C in Fd-3m, Be<sub>C</sub>, charge 0, spin 1, about Cs symmetry, nucleus: C with 4 C at 1.53 to 1.55 Å, 2.41 Å from the atom with the most spin, mean of 6 alike by HSE06 -> ¹³C hyperfine A-tensor eigenvalue closest to zero 6.65 MHz, principal ¹³C hyperfine coupling constant of intermediate magnitude 6.84 MHz, ¹³C hyperfine principal value A<sub>zz</sub> (largest in magnitude) 15.0 MHz, core-polarization correction to the ¹³C Fermi-contact hyperfine coupling -2.84 MHz
4H-SiC, Mg<sub>Si</sub>-C<sub>Si</sub>, 4H polytype, charge -1, spin 1/2, on the quasi-cubic site of Si and the quasi-cubic site of Si, about C1 symmetry, nucleus: C with 1 C at 1.67 Å and 3 Si at 1.92 to 1.94 Å, 2.5 Å from the atom with the most spin by HSE06 -> ¹³C hyperfine A-tensor eigenvalue closest to zero 30.7 MHz, principal ¹³C hyperfine coupling constant of intermediate magnitude 30.9 MHz, ¹³C hyperfine principal value A<sub>zz</sub> (largest in magnitude) 54.2 MHz, core-polarization correction to the ¹³C Fermi-contact hyperfine coupling -7.68 MHz